Crystal; Space group; Functional; Remark; Energy relative to the composition-weighted average of CdO and ZnO in their Fm-3m forms [meV per atom]
ZnCd3O4; Pm-3m, cubic; DFT (r2SCAN); doubtful: the cell and its end members may not have kept one structure; 77.51
ZnCdO2; P4/mmm, tetragonal; MACE-MPA-0 (machine-learned potential); -; 99.75